monoclinic HfO2 in P21/c, monoclinic, pair made of a C substitutional on O and an O vacancy, first O site 4-coordinate by Hf, mean 2.20 Å, second O site 3-coordinate by Hf, mean 2.08 Å, spin-only moments 0 μB (charge +2) and 1 μB (charge +1), charge +1 in a higher-lying local minimum by HISS (remark: it has rearranged away from the named sites; one charge is never the lowest (negative U); one vibration describes it poorly; the carrier moves to other atoms on the way, and a lower barrier may exist; such barriers missed their lab check, and real ones can be far lower) => classical capture barrier from the configuration-coordinate curves (electron capture at charge +2) 0.03 eV, Marcus capture barrier (electron capture at charge +2) 0.00 eV
HfZrO4 in Pc, monoclinic, Sb substitutional on Hf, total magnetization (μB): 0 for q = -3, 1 for q = -4, metastable minimum for q = -4 by DFT-r2SCAN (remark: one charge is never the lowest (negative U); the same atoms are lower as another defect; one charge would lose its carrier to a band; such barriers missed their lab check, and real ones can be far lower) => classical capture barrier from the configuration-coordinate curves (electron capture at charge -3) 0.50 eV
4H-SiC, pair made of antisite C on the Si sublattice and a Cl substitutional on C, at the hexagonal C site and the quasi-cubic Si site, total magnetic moment 1 μB (charge +2) and 0 μB (charge +1), metastable state of charge +2 by DFT-r2SCAN (remark: such barriers missed their lab check, and real ones can be far lower) => classical capture barrier from the configuration-coordinate curves (hole capture at charge +1) 0.24 eV, Marcus capture barrier (hole capture at charge +1) 0.59 eV
β-Ga2O3 in C2/m, C on O's site next to interstitial H, on the O site with 3 Ga neighbours at a mean 1.91 Å, net spin 1 μB at charge +2 and 0 μB at charge +1, in a metastable form at charge +1 by DFT-r2SCAN (remark: it has rearranged away from the named sites; one charge is never the lowest (negative U); from an extrapolated curve; such barriers missed their lab check, and real ones can be far lower) => classical capture barrier from the configuration-coordinate curves (electron capture at charge +2) 0.00 eV
diamond cubic Si in Fd-3m, Sn on Si's site next to interstitial N, net spin 0 μB at charge +1 and 1 μB at charge 0 by DD-r2SCAN (remark: from an extrapolated curve; such barriers missed their lab check, and real ones can be far lower) => classical capture barrier from the configuration-coordinate curves (electron capture at charge +1) 0.65 eV
bixbyite In2O3 in Ia-3, Te on O's site, net spin 1 μB at charge +3 and 0 μB at charge +2, in a metastable form at charge +2 by DFT-r2SCAN (remark: it has rearranged away from the named sites; one charge is never the lowest (negative U); from an extrapolated curve; such barriers missed their lab check, and real ones can be far lower) => classical capture barrier from the configuration-coordinate curves (electron capture at charge +3) 0.01 eV, Marcus capture barrier (electron capture at charge +3) 0.01 eV